Computed values

DFT-PBEsol predicts that CuZr in Pm-3m (+1.6% uniaxial strain along [110]) has an atomic volume of 16.8 Å^3/atom.

DFT-PBE predicts that KSbS2 in R-3m, rhombohedral has an electron effective mass of 0.25 m_e.

DFT-PBE predicts that the scandium indium nitride Sc2InN3 in C2/m, monoclinic has a minimum distance from In to its nearest neighbors of 2.310 angstrom and a largest In–ligand distance in the first coordination shell of 2.343 angstrom.

r²SCAN+rVV10 predicts that the molybdenum rhenium telluride MoReTe4 in P-6m2, hexagonal (P = 3 GPa) (remark: doubtful) has a net spin moment of 0.17 μB per atom.

MACE-MPA-0+D3(BJ) (machine-learned potential) predicts that the magnesium cadmium mercury sulfide MgCd2HgS4 in Cm, monoclinic has a Hill-averaged shear modulus G_H of 13.89 GPa and an E_VRH of 38.57 GPa.

MACE-MPA-0 (machine-learned potential) predicts that the potassium scandium titanium oxide KScTi2O6 in Fm-3m, cubic has an isotropic aggregate V_P of 8.889 km s⁻¹, a transverse sound velocity v_t of the polycrystalline aggregate of 4.990 km s⁻¹ and a Debye temperature from elastic constants of 732.0 K.

DFT (LDA) gives the lead zirconium tin oxide Pb2ZrSnO6 in R3m, rhombohedral (-1.6% biaxial strain parallel to (0001)) (remark: doubtful) a strain-induced change in total energy of 6.730 meV per atom.

HSE06@PBE predicts that beta-Ge3N4 in P63/m has a computed E_g (direct) of 3.609 eV.

DFT-PBEsol predicts that Ba2Cu2PSb in P-6m2 (+3% biaxial strain in the (0001) plane) has an ε_zz (z normal to the (0001) plane) of -2.918 %.

DFT-r2SCAN gives CSi3 in P3m1, trigonal (+2.4% biaxial strain parallel to (0001)) an atomic volume of 15.3 Å^3/atom.

DFT-HSE06 gives the lanthanum cerium bromide LaCeBr6 in P-6, hexagonal (ε_[0001] = +3%, uniaxial) a maximum local spin moment of 0.984 μB.

DFT-PBEsol gives intermetallic LiPt6Zn in P4/mmm, tetragonal an E_form of -0.35 eV atom⁻¹.

PBE0@PBE gives the tin tungsten oxide SnWO5 in Cm, monoclinic (P = 5 GPa) a computed energy band gap of 4.74 eV.

MACE-MPA-0 (machine-learned potential) predicts that Ag3Zn3CdSn in Pmm2 (+0.8% biaxial strain in the (100) plane) has a strain-induced change in total energy of 0.550 meV per atom and an average in-plane stress (σ_xx + σ_yy)/2 (tensile > 0) of 0.553 GPa.

DFT-PBE predicts that B2 rhodium aluminide has a density ρ of 7.978 g/cc, a mean distance to the closest neighbouring atom of 2.599 angstrom, a length of lattice vector a of 3.001 angstrom and a minimum Rh–neighbor distance d_min of 2.599 angstrom. Measurements on it find a density of 8.1 g/cm³ (X-ray) and a = 2.99 Å (CsCl type).

PBE+U predicts that intermetallic SrEuSn3 in Pnna, orthorhombic has a maximum local spin moment of 6.750 μB.